Computed values

Within RPBE on r2SCAN geometries, Rh migration by the vacancy mechanism in ZrC in Fm-3m (on C's site, paired with a vacancy of C) (remark: the same calculation in r2SCAN missed its lab check) is found to have a Q at fixed vacancy concentration of 2.13 eV. Zirconium diffusion by exchange with a vacancy in Ta2AlC (tantalum aluminum carbide) in P63/mmc (starting from Zr_Al + V_Al, lowest-energy pair with Zr moved to the Ta site) was studied in PBEsol on r2SCAN geometries (remark: the same calculation in r2SCAN missed its lab check), where its Q at fixed vacancy concentration equals 1.04 eV. Within optB86b-vdW on r2SCAN geometries, cobalt diffusion by exchange with a vacancy in TiSi (titanium monosilicide) in Pnma (substituting for Si, with an Si vacancy partner, cell setting b < c < a) (remark: the same calculation in r2SCAN missed its lab check) is found to have a Q at fixed vacancy concentration of 2.38 eV. Pt migration by the vacancy mechanism in AuAl2 in Fm-3m (starting from Pt on Al's site and a vacancy of Al, whose lowest pair has Pt moved to Au's site) was studied in DFT-r2SCAN (remark: this method missed its lab check), where its Q at fixed vacancy concentration equals 0.61 eV. Within DFT-r2SCAN, chromium diffusion by exchange with a vacancy in Mo2C (molybdenum hemicarbide) in Pbcn (replacing molybdenum, paired with a molybdenum vacancy, with a < c < b) (remark: this method missed its lab check) is found to have a Q at fixed vacancy concentration of 2.46 eV. Within optB86b-vdW on r2SCAN geometries, Hf migration by the vacancy mechanism in IrAl in Pm-3m (starting from Hf on Ir's site and a vacancy of Ir, whose lowest pair has Hf moved to Al's site) (remark: the same calculation in r2SCAN missed its lab check; may not be converged with the cell's size; an upper bound) is found to have a Q at fixed vacancy concentration of 3.58 eV. Within optB86b-vdW on r2SCAN geometries, iridium diffusion by exchange with a vacancy in HfC (hafnium(IV) carbide) in Fm-3m (occupying the C lattice site, associated with a missing C atom) (remark: the same calculation in r2SCAN missed its lab check) is found to have a Q at fixed vacancy concentration of 2.98 eV. Within optB86b-vdW on r2SCAN geometries, palladium diffusion by exchange with a vacancy in NbN (niobium(III) nitride) in P-6m2 (occupying the N lattice site, associated with a missing N atom) (remark: the same calculation in r2SCAN missed its lab check; an upper bound) is found to have a Q at fixed vacancy concentration of 2.36 eV. Within RPBE on r2SCAN geometries, potassium diffusion by exchange with a vacancy in WSi2 (tungsten silicide) in I4/mmm (occupying the Si lattice site, associated with a missing Si atom) (remark: the same calculation in r2SCAN missed its lab check; may not be converged with the cell's size) is found to have a Q at fixed vacancy concentration of 0.30 eV. Within optB86b-vdW on r2SCAN geometries, platinum diffusion by exchange with a vacancy in Nb4N3 (niobium nitride) in I4/mmm (occupying the Nb lattice site, associated with a missing Nb atom) (remark: the same calculation in r2SCAN missed its lab check) is found to have a Q at fixed vacancy concentration of 2.91 eV. Within optB86b-vdW on r2SCAN geometries, Co migration by the vacancy mechanism in IrSi in Pnma (on Ir's site, paired with a vacancy of Ir, axes b < a < c) (remark: the same calculation in r2SCAN missed its lab check) is found to have a Q at fixed vacancy concentration of 2.54 eV. Within DFT-r2SCAN, Be migration by the vacancy mechanism in TaC in Fm-3m (on Ta's site, paired with a vacancy of Ta) (remark: this method missed its lab check; the lowest pair isn't fully relaxed) is found to have a Q at fixed vacancy concentration of 4.22 eV. Tungsten diffusion by exchange with a vacancy in RhAl (rhodium aluminide) in Pm-3m (occupying the Rh lattice site, associated with a missing Rh atom) was studied in PBEsol on r2SCAN geometries (remark: the same calculation in r2SCAN missed its lab check), where its Q at fixed vacancy concentration equals 3.71 eV. Within RPBE on r2SCAN geometries, Ge migration by the vacancy mechanism in Ni3Si in Pm-3m (starting from Ge on Ni's site and a vacancy of Ni, whose lowest pair has Ge moved to Si's site) (remark: the same calculation in r2SCAN missed its lab check; an upper bound) is found to have a Q at fixed vacancy concentration of 0.62 eV. Within optB86b-vdW on r2SCAN geometries, Sc migration by the vacancy mechanism in RhSi in Pnma (on Rh's site, paired with a vacancy of Rh, axes b < a < c) (remark: the same calculation in r2SCAN missed its lab check; an upper bound) is found to have a Q at fixed vacancy concentration of 2.52 eV. Within PBEsol on r2SCAN geometries, calcium diffusion by exchange with a vacancy in V2AlC (vanadium aluminium carbide) in P63/mmc (occupying the Al lattice site, associated with a missing Al atom) (remark: the same calculation in r2SCAN missed its lab check; an upper bound) is found to have a Q at fixed vacancy concentration of 0.59 eV. Within PBEsol on r2SCAN geometries, manganese diffusion by exchange with a vacancy in TiAl3 (titanium trialuminide) in I4/mmm (starting from Mn_Al + V_Al, lowest-energy pair with Mn moved to the Ti site) (remark: the same calculation in r2SCAN missed its lab check; a lower, disordered structure isn't counted; an upper bound) is found to have a Q at fixed vacancy concentration of 0.73 eV. Within DFT-r2SCAN, zirconium diffusion by exchange with a vacancy in intermetallic Ni2Al3 in P-3m1 (occupying the Al lattice site, associated with a missing Al atom) (remark: this method missed its lab check; an upper bound) is found to have a Q at fixed vacancy concentration of 0.60 eV. Manganese diffusion by exchange with a vacancy in HfB2 (hafnium diboride) in P6/mmm (occupying the Hf lattice site, associated with a missing Hf atom) was studied in PBEsol on r2SCAN geometries (remark: the same calculation in r2SCAN missed its lab check; may not be converged with the cell's size), where its Q at fixed vacancy concentration equals 5.44 eV. Within optB86b-vdW on r2SCAN geometries, indium diffusion by exchange with a vacancy in intermetallic ScAl in Pm-3m (starting from In_Sc + V_Sc, lowest-energy pair with In moved to the Al site) (remark: the same calculation in r2SCAN missed its lab check; the whole cell distorts, so it may depend on the cell's size; an upper bound) is found to have a Q at fixed vacancy concentration of 1.30 eV. La migration by the vacancy mechanism in Ti2N in P42/mnm (on Ti's site, paired with a vacancy of Ti) was studied in optB86b-vdW on r2SCAN geometries (remark: the same calculation in r2SCAN missed its lab check), where its Q at fixed vacancy concentration equals 1.55 eV. Within DFT-r2SCAN, lanthanum diffusion by exchange with a vacancy in intermetallic RuTi in Pm-3m (occupying the Ti lattice site, associated with a missing Ti atom) (remark: this method missed its lab check; an upper bound) is found to have a Q at fixed vacancy concentration of 2.09 eV. Sc migration by the vacancy mechanism in NbB2 in P6/mmm (on Nb's site, paired with a vacancy of Nb) was studied in RPBE on r2SCAN geometries (remark: the same calculation in r2SCAN missed its lab check), where its Q at fixed vacancy concentration equals 6.00 eV. Magnesium diffusion by exchange with a vacancy in VN (vanadium(III) nitride) in P-6m2 (occupying the V lattice site, associated with a missing V atom) was studied in DFT-r2SCAN (remark: this method missed its lab check; a structure wasn't relaxed in its final electronic state), where its Q at fixed vacancy concentration equals 1.96 eV.